Computed values

compound & space group & case & theory & remark & result \\
\hline
cubic Sb4SiS8 & F-43m & - & MACE-MPA-0 (machine-learned potential) & - & formation enthalpy -0.30 eV/atom \\
rhombohedral ScGa3Al2N6 & R3 & neutral aluminum vacancy defect (site 1 of 2), cell size N_atoms = 48 & r2SCAN & - & total spin magnetic moment of the cell 3 μB; highest spin moment of any atom 0.543 μB \\
monoclinic Rb2CaZn2S4 & C2/m & (010) surface, 4.0 Å thick film & PBEsol & - & surface energy γ 0.37 J/m2 \\
cubic TbHg & Pm-3m & - & HSE06 & - & theoretical energy band gap 0.00 eV \\
orthorhombic GaAl2As3 & Cmc21 & neutral arsenic vacancy defect (next to 3 Al and 1 Ga), relative to the pure elements, supercell of 72 atoms & LDA & doubtful: it includes the strain energy of another functional's geometry & E_form 3.78 eV \\
Co8Fe4Si3Ge & Pm-3m & - & PBEsol & - & density ρ 8.184 g/cm³; avg. NN distance rNN 2.398 Å; lattice parameter a 5.570 Å; mean separation ⟨d⟩ between silicon and its 8 closest neighbors 2.403 Å; mean separation ⟨d⟩ between germanium and its 8 closest neighbors 2.439 Å \\
orthorhombic Ba3SrMg2S4Br4 & Amm2 & - & PET-MAD-S 1.6 (machine-learned potential) & - & formation enthalpy -2.31 eV/atom \\
trigonal AlB5N6 & P3m1 & gallium on the boron site (site 5 of 5), Ga doping level: 5% & PBEsol & - & theoretical largest eigenvalue gap in the neighborhood of the Fermi level 2.804 eV; theoretical energy gap between occupied and unoccupied states 2.804 eV \\
orthorhombic MgLaNO & Pca21 & (100) surface, 11.4 Å thick film & HISS & - & ionization energy 4.31 eV \\
trigonal Sr2CaO3 & P-3m1 & - & r²SCAN+D4 & - & mean atomic volume 15.9 Å³ per atom \\
Sr5MgIn4 & - & thin film exposing the (110) face, roughly 9 Å in thickness, outermost In sites occupied by Hg & r2SCAN & doubtful & density of states within about 0.2 eV of the Fermi energy 0.718 states/eV per atom \\
orthorhombic HgGeSe & Pmn21 & (100) surface, 11.6 Å thick film & HLE17 & - & CBM depth below vacuum 4.89 eV \\
Pb2SnS3 & - & thin film exposing the (100) face, approximately 8 Å thick, {110} in cubic notation, with zinc replacing the outermost lead & HSE06 & - & theoretical energy band gap 1.35 eV \\
tetragonal Ag5Cu & P4/mmm & (110) surface, 6.0 Å thick film & r2SCAN & doubtful & density of states within about 0.2 eV of the Fermi energy 0.337 states/eV per atom \\
rhombohedral Zr3Ta3Ir2 & R32 & - & LDA & doubtful: it includes the strain energy of another functional's geometry & formation enthalpy -0.40 eV/atom \\
AgCuGa2Se2Te2 & C2 & I substituting for Te, 1 in 10 & vdW-DF3-opt2 & - & theoretical energy gap between occupied and unoccupied states 0.000 eV \\
cubic PdNi4S8 & F-43m & - & TASK & - & theoretical energy band gap 0.00 eV \\
Hf3Ru4Al & R-3m & - & HSE06 & - & density of states within about 0.4 eV of the Fermi energy 0.316 states/eV per atom \\
hexagonal TaNb2AlB8 & P6/mmm & titanium on the tantalum site, site fraction 1/4 & LDA & - & density of states within about 0.4 eV of the Fermi energy 0.250 states/eV per atom \\
monoclinic Sr4Ta2PN5 & C2/c & pair in the far arrangement & optB88-vdW & doubtful: it includes the strain energy of another functional's geometry & defect pairing energy (negative when pairing is favourable) -0.482 eV \\
orthorhombic Ca8Zn6CdIn & Cmmm & - & WC & doubtful: it includes the strain energy of another functional's geometry & E_mix (ref. Ca4Zn3In and Ca4Zn3Cd, both I4/mmm) 0.100 meV/atom \\
orthorhombic Au5Ag4In2 & Pbam & - & PBEsol & without LO-TO splitting & highest phonon wavenumber at q = 0 (without LO–TO splitting) 165 cm^-1 \\
tetragonal TaNb2C3 & P4/nmm & (100) surface, 6.3 Å thick film & HSE06 & - & theoretical energy band gap 0.00 eV \\
tetragonal MnPt14Pd & P4/mmm & neutral platinum vacancy defect (site 4 of 5), cell size N_atoms = 32 & PBEsol+DMFT & - & largest local d moment surviving at long times in the paramagnet 3.967 μB; largest instantaneous d-shell magnetic moment 4.066 μB \\
orthorhombic La2Ru5Si4 & Fmmm & neutral native silicon interstitial, cell size N_atoms = 33 & PBEsol & doubtful: the average over energy may be far from the value at the Fermi level itself, and can even change the other way & density of states within about 0.4 eV of the Fermi energy 0.399 states/eV per atom \\
tetragonal La5In2As & I4/mcm & tin on the arsenic site, site fraction 1/4 & optPBE-vdW & - & density of states within about 0.4 eV of the Fermi energy 1.049 states/eV per atom \\
tetragonal Mg2RhAu4 & I4/mmm & neutral gold on the magnesium site, cell size N_atoms = 28 & PBEsol & - & density of states within about 0.4 eV of the Fermi energy 0.391 states/eV per atom \\
tetragonal Cu2MoSe4 & P-42m & two-dimensional crystal, 1 ML & PBEsol+DMFT & - & largest local d moment surviving at long times in the paramagnet 0.039 μB; largest instantaneous d-shell magnetic moment 1.752 μB \\
tetragonal Ta3B2 & P4/mbm & - & HSE06 & - & density of states within about 0.2 eV of the Fermi energy 0.221 states/eV per atom \\
rhombohedral Fe2Co3 & R-3m & (10-11) surface, 8.5 Å thick film & optPBE-vdW & not the ground state & density of states within about 0.2 eV of the Fermi energy 1.117 states/eV per atom; spin polarization near the Fermi level -54.48 %; highest spin moment of any atom 2.733 μB \\
tetragonal Ti5Ni3 & P4/mmm & (110) surface, 4.2 Å thick film & PBEsol & - & surface energy γ 2.02 J/m2 \\
tetragonal Ti5GaSb2 & I4/mcm & - & r2SCAN & - & mean atomic volume 17.6 Å³ per atom \\